Computed values

r2SCAN+rVV10 run on clean tungsten (110) surface, reaction MoOF4 → MoF4* + O*, lateral cell area: 1.13 nm² finished: Bader charge of the reacting W atom at the transition state = 0.36 e, Bader charge of the reacting Mo atom at the transition state = 1.64 e, Bader charge of the reacting O atom at the transition state = -1.11 e